Formula; Symmetry; Case; Functional; Remark; Result
YAgOTe; P4/nmm; -; r2SCAN+SOC; -; undoped Seebeck coefficient with scattering by density of states (900 K) 494 μV/K
NaBC₆H₃F₅; P2₁; conduction-band electrons; HSE06+SOC; -; "highest power factor over relaxation time (300 K) 3.3 ×10¹⁰ W/(m K² s); highest power factor over relaxation time (600 K) 7.9 ×10¹⁰ W/(m K² s); highest power factor over relaxation time (900 K) 12 ×10¹⁰ W/(m K² s)"
C₁₂H₁₂N₁₀O₁₀S₂Zn; P1̄; -; r2SCAN and r2SCAN+rVV10; -; "electronic permittivity 2.65; ionic permittivity 1.40; refractive index 1.63; birefringence 0.153; reflectance below the gap 0.057; electronic polarisability 42.2 Å³ per formula unit"
Ti2CN; P4/mmm; -; r2SCAN; -; "superconducting temperature at other mu star (0.10) 4.6 K; superconducting temperature at other mu star (0.16) 1.2 K"
Tb₂Te₄O₁₁; C2/c; -; r2SCAN; -; "vibrational free energy (50 K) 61 meV/atom; vibrational free energy (100 K) 58 meV/atom; vibrational free energy (200 K) 46 meV/atom; vibrational free energy (298 K) 26 meV/atom; vibrational free energy (600 K) -72 meV/atom; vibrational free energy (1000 K) -259 meV/atom"
Sr₂Cu₂ZrS₅; C2/m; temperature: 300 K; r2SCAN; -; "frequency below which heat is carried (50%) 54 cm-1; frequency below which heat is carried (90%) 135 cm-1"
W₃P; I4̄2m; -; r2SCAN; -; formation energy -0.1 eV/atom
RbMgBO3; P213; holes; r2SCAN+SOC; The holes are so heavy that they may hop rather than move in bands, which the calculation assumes; "Seebeck coefficient at 300 K (doping 1e+18 per cm³) 793 μV/K; Seebeck coefficient at 300 K (doping 1e+19 per cm³) 595 μV/K; Seebeck coefficient at 300 K (doping 1e+20 per cm³) 396 μV/K; Seebeck coefficient at 300 K (doping 1e+21 per cm³) 192 μV/K"
CuAs₂O₄; P4₂/mbc; -; r2SCAN; -; "rms displacement along one axis at 298 K (Cu) 0.116 Å; rms displacement along one axis at 298 K (As) 0.121 Å; rms displacement along one axis at 298 K (O) 0.138 Å"
Sc₃PtAl₃Ge₂; P6̄2m; -; r2SCAN; -; "superconducting gap 0.50 meV; gap spread 79 %; London penetration depth 80 nm; coherence length 97 nm; Sommerfeld coefficient with phonon enhancement 16 mJ/(K² mol of formula units); states of both spins at Fermi level 0.47 per eV per atom"
BiSbTe₃; P2/m; -; r2SCAN and r2SCAN+rVV10; -; "electronic permittivity 29.4; ionic permittivity 77.5; refractive index 5.42; birefringence 1.268; reflectance below the gap 0.474; electronic polarisability 36.7 Å³ per formula unit"
HfCo2Si2; I4/mmm; -; PBEsol+SOC; -; phonon energy below which half of the resistivity at 77 K lies 14 meV